Al2Y4N [I4/mmm, no. 139]; r2SCAN+rVV10; density: 4.15 g cm⁻³; decomposition energy ΔEd (compound minus competing phases): 158 meV/atom; atomisation energy per atom: 5.00 eV atom⁻¹; density of states at the Fermi energy: 0.56 per eV per atom
HgMg3S4 [I-42m, no. 121]; r2SCAN+rVV10; shear elastic modulus: 19 GPa; Young's modulus: 51 GPa
MgTi2O10P2 [P2_1/c, no. 14]; py-sc-fermi, on r2SCAN's energies with HSE06's band edges; EF − EV at 300 K: 2.84 eV; log10 of the dissolved acceptor concentration in cm⁻³: 17.1
NbSb7F40 [P-1, no. 2], (1-11) surface; r2SCAN+rVV10; surface formation energy: 0.13 J/m^2
Pt5Co4 [I4/mmm, no. 139]; r2SCAN meta-GGA; density: 16.41 g cm⁻³; decomposition energy ΔEd (compound minus competing phases): 38 meV/atom; atomisation energy per atom: 5.33 eV atom⁻¹; density of states at the Fermi energy: 0.55 per eV per atom
TiAcO3 [Pm-3m, no. 221], (100) surface; r2SCAN+rVV10; work function φ: 2.34 eV
Ga2BaSiS6 [P1, no. 1]; r2SCAN meta-GGA; shear elastic modulus: 20 GPa; Young's modulus: 51 GPa
B2 AgSc; DFT (PBEsol); shear elastic modulus: 34 GPa; Young's modulus: 91 GPa
GeSiO4 [P3121]; derived from HSE06, and from the study of self-trapping (r2SCAN, with the carrier's self-interaction removed), with any spin-orbit correction; calculated band gap (including any spin-orbit correction) minus the self-trapped electron level depth: 3.81 eV
Cu2Ti3 [I4/mmm, no. 139]; r2SCAN+rVV10; enthalpy of formation: -0.07 eV atom⁻¹
V3PdCu [I4mm]; r2SCAN meta-GGA; bulk modulus B0: 159 GPa
half-Heusler NiMgSb, (111) surface, no spin; r2SCAN meta-GGA; surface formation energy: 1.09 J/m^2
CaY4O6 [Cmcm]; r2SCAN meta-GGA; density: 5.29 g cm⁻³; decomposition energy ΔEd (compound minus competing phases): 156 meV/atom; atomisation energy per atom: 6.60 eV atom⁻¹; density of states at the Fermi energy: 0.18 per eV per atom
Ga3ZnCa [I4mm, no. 107]; r2SCAN meta-GGA; enthalpy of formation: -0.42 eV atom⁻¹
Co2Te3O8 [C2/c], (111) surface; the study of adsorption in HSE06+D4 (starting from r2SCAN's structures); HSE06-D4 adsorption energy of H2O: -0.92 eV; HSE06-D4 adsorption energy of NH3: -1.02 eV; adsorption energy of H2O relative to that of NH3 at the HSE06-D4 level: 0.10 eV
ZnAg2SiTe4 [I-4, no. 82]; G0W0@r2SCAN; calculated difference between the direct and fundamental G0W0 band gaps without excitonic effects: 0.00 eV